Calculated properties

crystal	symmetry	functional	volume [A^3/atom]
hexagonal B1 Pt2 Yb1	P6_222	r2SCAN	16.1
orthorhombic Cd1 S3 Zn2	Imm2	PBEsol	20.9
monoclinic Be6 Hg2 Mg3 Te12 Zn1	Cm	HSE06	27.6
monoclinic C1 Cr1 Mo1 Si2 Y2	Cm	PBEsol	16.3
InGaAl2B2As6	Pm	r2SCAN	20.4
monoclinic P1 Pd3 Pt1	C2/m	PBEsol	14.8
trigonal ordered In0.5Al1.5NP	P3m1	r2SCAN	16.1
CsKUBr6	F-43m	PBEsol	35.8
Hf5W	Cmmm	HISS	21.6
orthorhombic Al3 Ti3 Zr2	F222	PBEsol	17.5
orthorhombic Ge1 Se2	Fdd2	PET-OMat-S+D3(BJ) (machine-learned potential)	29.0
Sr2IrGe	Amm2	PBEsol	27.2